Computed values

When aqueous [Pt(C2H8N2)(OH)(H2O)]⁺ (square planar, singlet, ligand bound by 2 amine N; ligand, in any protonation state: ethylenediamine) is calculated with ωB97M-V/SMD//B3LYP-D4 with no outer waters, the smallest Wiberg bond order of the Pt–N(amine) bonds to the ligand is 0.41, the highest Wiberg index of the Pt–N(amine) bonds to the ligand is 0.51, the WBI of the Pt–O(hydroxide) bond is 0.46 and the Wiberg bond index between platinum and the aqua ligand is 0.28.